Formula & Symmetry & System & Functional & Remark & Result & expt. \\
\hline
SbFeO2F2 & C2/c & Hf substituting for Sb, 1 in 6 & PBEsol & doubtful & total spin magnetic moment of the cell 0.017 μB; largest atomic spin magnetic moment 3.800 μB & - \\
BaAuCu & P-6m2 & Cd substituting for Au, 1 in 8 & PBEsol & doubtful & density of states within about 0.4 eV of the Fermi energy 0.436 states/eV per atom & - \\
Cu8Ge & I4/mmm & (100) surface, 11.4 Å film & r²SCAN+SOC & doubtful & density of states within about 0.2 eV of the Fermi energy 0.286 states/eV per atom & - \\
δ′-NbN & P63/mmc & - & OFR2 & - & density of states within about 0.4 eV of the Fermi energy 0.210 states/eV per atom & - \\
tetragonal LaNiRhSn2 & P4/nmm & neutral Rh on the Ni site, vs. pure elements, 30 atoms/cell & PBEsol & - & ΔE_f -0.32 eV & - \\
monoclinic Ba2Cu2SSe2 & C2/m & substitutional Pb impurity at the Cu site, substitution level 1/8 & LDA & - & computed largest eigenvalue gap in the neighborhood of the Fermi level 0.683 eV; computed energy of the lowest unoccupied state relative to the highest occupied state 0.000 eV & - \\
tetragonal Y2Au2Bi(100) surface & P4/mbm & 7.9 Å thick film & MS-PBEl & doubtful: it includes the strain energy of another functional's geometry & surface energy per unit area 1.10 J m⁻² & - \\
V2Ni10AsP & I4/mmm & - & HSE06 & - & magnetic moment 0.29 Bohr magnetons per atom & - \\
Ag2Zn3Ga2 & C2/m & (100) surface, 4.3 Å film & PBEsol & - & surface energy per unit area 0.97 J m⁻² & - \\
rhombohedral InSbTe2 & R-3m & - & PBEsol & - & second-order elastic constant C33 47.97 GPa; second-order elastic constant C44 43.11 GPa; polycrystalline Poisson's ratio ν (Hill average) 0.260 & - \\
Sr3Mg2Au3Sn & Amm2 & (110) surface, 8.2 Å film & HSE03 & - & density of states within about 0.2 eV of the Fermi energy 0.461 states/eV per atom & - \\
tetragonal Nb2FeB2 & P4/mbm & neutral vacant B site, periodic cell with 30 atoms & HSE06 & - & density of states within about 0.4 eV of the Fermi energy 0.268 states/eV per atom; spin polarization ratio near the Fermi energy -1.83 %; total spin magnetic moment of the cell 13.55 μB; largest atomic spin magnetic moment 2.978 μB & - \\
rhombohedral NaLi3Au4Br8 & R-3m & - & r2SCAN & - & average volume per atom 27.7 Å³/atom & - \\
tetragonal TiTaC2 & P4mm & - & PBEsol & - & density of states within about 0.4 eV of the Fermi energy 0.284 states/eV per atom & - \\
IrNi4Zn5 & P4/mmm & (110) surface, 4.1 Å film & PBEsol & - & WF 4.62 eV & - \\
tetragonal Sc5In3N8 & P4mm & - & PBEsol & - & Voigt–Reuss–Hill shear modulus 131.1 GPa; Young's modulus (Voigt–Reuss–Hill average) 322.3 GPa; second-order elastic constant C11 394.5 GPa; second-order elastic constant C12 84.25 GPa; second-order elastic constant C13 124.8 GPa & - \\
WSTe & Pm & sheet, 1 layer & HSE06+D3 & - & ionization energy 5.28 eV & - \\
orthorhombic LiO(010) surface & Pnma & 9.8 Å thick film & HSE06 & - & mean nearest-neighbour (NN) spacing 1.707 angstrom; film thickness (nucleus to nucleus) 9.200 angstrom; shortest interatomic distance 1.477 angstrom & - \\
orthorhombic Ti5WRu6 & Immm & - & PET-OMat-S (machine-learned potential) & without LO-TO splitting & top zone-centre optical mode 301 cm⁻¹ & - \\
monoclinic HfTa2SnSe8 & P2/m & neutral Ta interstitial, vs. pure elements, 36 atoms/cell & r²SCAN+D3(BJ) & - & ΔE_f -0.05 eV & - \\
tetragonal MgWO4 & I4_1/a & - & HSE06 & - & computed E_gap 4.42 eV & MgWO4 (wolframite, P2/c): band gap = 4.06 eV (direct, optical absorption) \\
monoclinic Ti3NbGe5Si3 & P2 & substitutional Zn impurity at the Ge site (next to 4 Ge, 1 Nb, 5 Si and 4 Ti), substitution level 1/15 & PET-OMAD-S (machine-learned potential) & - & substitutional energy 0.65 eV & - \\
ZrTiAs & - & film, in (100) orientation,, ca. 8 Å thick, outermost titanium exchanged for tantalum & HSE06 & - & density of states within about 0.2 eV of the Fermi energy 0.472 states/eV per atom & - \\
211 MAX phase Ti2AlC & - & - & r²SCAN+SOC & - & density of states within about 0.4 eV of the Fermi energy 0.364 states/eV per atom & - \\
orthorhombic La3AuAg3(100) surface & Imm2 & 5.6 Å thick film & optPBE-vdW & - & WF 3.50 eV & - \\
La2NTe & Cccm & neutral N interstitial, 32-atom cell & r2SCAN & - & density of states within about 0.4 eV of the Fermi energy 0.407 states/eV per atom & - \\
monoclinic Ta9Nb2(001) surface & C2/m & 10.9 Å thick film & PBEsol & - & WF 3.82 eV & - \\
hexagonal Ti5Sb3 & P6_3/mcm & substitutional W impurity at the Ti site (8-fold site), substitution level 1/20 & r2SCAN & - & density of states within about 0.4 eV of the Fermi energy 0.752 states/eV per atom; spin polarization ratio near the Fermi energy 13.25 %; total spin magnetic moment of the cell 6.921 μB; largest atomic spin magnetic moment 0.567 μB & - \\
orthorhombic Pt2PdGe & Fmmm & substitutional Cu impurity at the Pt site (13-fold site), substitution level 1/16 & r2SCAN & - & substitutional energy 0.24 eV & - \\
pašavaite (Pd3Pb2Te2) & - & neutral B in an interstitial position, periodic cell with 28 atoms & PBEsol & - & density of states within about 0.4 eV of the Fermi energy 0.353 states/eV per atom & - \\
tetragonal AgIn5 & I4/mcm & substitutional Cd impurity at the In site (9-fold site), substitution level 1/20 & GAM & - & density of states within about 0.4 eV of the Fermi energy 0.346 states/eV per atom & - \\
tetragonal Ti4PdS8 & I-4m2 & - & vdW-DF & - & computed E_gap 0.00 eV & - \\